Computed values

According to LAK, Ga2Al2N3As in Pm (remark: doubtful: it includes the strain energy of another functional's geometry) has a formation energy of -0.66 eV per atom.
At the DFT-PBEsol level, SrZn2O3 in Immm shows a formation energy of -1.90 eV per atom.
According to MS-PBEl, Al4N2PAs in R3m (remark: doubtful: it includes the strain energy of another functional's geometry) has a formation energy of -0.58 eV per atom.
At the hybrid DFT (HSE06) level, Sr2Cu2In in Immm (remark: doubtful: it includes the strain energy of another functional's geometry) shows a formation energy of -0.22 eV per atom.
According to DFT (r2SCAN), HfPdPb in F-43m has a formation energy of -0.53 eV per atom.
At the DFT-PBEsol level, CuScO2 in Pna2_1 shows a formation energy of -2.22 eV per atom.
According to r2SCAN+rVV10, AgCd2GaO4 in I-42m has a formation energy of -1.28 eV per atom.
At the hybrid DFT (HSE06) level, In2Al5P3Sb4 in R3m shows a formation energy of -0.32 eV per atom.
According to DFT-PBEsol, SrCa2Al2As4 in C2/m has a formation energy of -0.89 eV per atom.
According to PET-MAD-S 1.6 (machine-learned potential), Mg3CuZn2 in P4/mmm (remark: doubtful: it relaxed to a cell whose proportions differ from the given one's by over 8%) has a formation energy of -0.09 eV per atom.
At the WC level, Zr5C2N3 in P-6m2 shows a formation energy of -1.17 eV per atom.
According to PET-OMAD-S (machine-learned potential), NiAs-type ScTe in P63/mmc has a formation energy of -1.24 eV per atom.